YScPt2Ga10 (space group Pmmm) was studied in optB88-vdW, where its density of electronic states g(E) within roughly 0.4 eV on either side of the Fermi level equals 0.367 states/eV per atom.

alpha-titanium aluminum carbide 312 (+1% biaxial strain in the (0001) plane) was studied in WC, where its density of electronic states g(E) within roughly 0.4 eV on either side of the Fermi level equals 0.318 states/eV per atom.

NiHgF₃ (space group Pm-3m) (spins alternating (111) planes) was studied in BLYP+U, where its density of electronic states g(E) within roughly 0.4 eV on either side of the Fermi level equals 0.341 states/eV per atom and its highest spin magnetic moment among all atomic sites equals 1.847 Bohr magnetons.

Within PBEsol, iron digermanide (space group Fmmm) (at 20 GPa) is found to have a density of electronic states g(E) within roughly 0.4 eV on either side of the Fermi level of 0.459 states/eV per atom and a highest spin magnetic moment among all atomic sites of 1.042 Bohr magnetons. Experimentally, FeGe2 (I4/mcm) at ambient pressure has an ordered moment of 1 μB (for Fe, 4.2 K, approximate).

Within r2SCAN+D4, Al₃Te₄ (space group Fd-3m) is found to have a density of electronic states g(E) within roughly 0.4 eV on either side of the Fermi level of 0.261 states/eV per atom.

Within PBEsol, NiCdO4 (space group Imma) (at 3 GPa) is found to have a density of electronic states g(E) within roughly 0.4 eV on either side of the Fermi level of 0.268 states/eV per atom.

Within LDA, Sr₃Co₂O₅Cl₂ (space group I4/mmm) (+1.5% uniaxial strain along [110]) is found to have a density of electronic states g(E) within roughly 0.4 eV on either side of the Fermi level of 0.585 states/eV per atom and a spin polarization near the Fermi level of -65.82 %.

PdNiSi₂ (space group P2₁/m) (-1.5% biaxial strain in the (001) plane) was studied in PBEsol, where its density of electronic states g(E) within roughly 0.4 eV on either side of the Fermi level equals 0.281 states/eV per atom, its energy relative to the unstrained structure equals 6.498 meV per atom and its half-trace of the in-plane stress tensor (compression negative) equals -5.144 GPa.

ordered Ta₀.₅Nb₀.₅C (space group P-6) (+2.25% uniaxial strain along [0001]) was studied in LDA (VWN), where its density of electronic states g(E) within roughly 0.4 eV on either side of the Fermi level equals 0.553 states/eV per atom.

PdPt₂Co₃O₆ (space group C2/m) (at 16 GPa) was studied in r2SCAN, where its density of electronic states g(E) within roughly 0.4 eV on either side of the Fermi level equals 0.178 states/eV per atom.

Within rVV10, Ta₂Si₄C₅ (space group R-3m) is found to have a density of electronic states g(E) within roughly 0.4 eV on either side of the Fermi level of 0.183 states/eV per atom.

Within PBE, Si₁₁C (space group Pm) (-1% biaxial strain in the (001) plane) is found to have a density of electronic states g(E) within roughly 0.4 eV on either side of the Fermi level of 0.070 states/eV per atom, an energy relative to the unstrained structure of 2.663 meV per atom and a half-trace of the in-plane stress tensor (compression negative) of -2.255 GPa.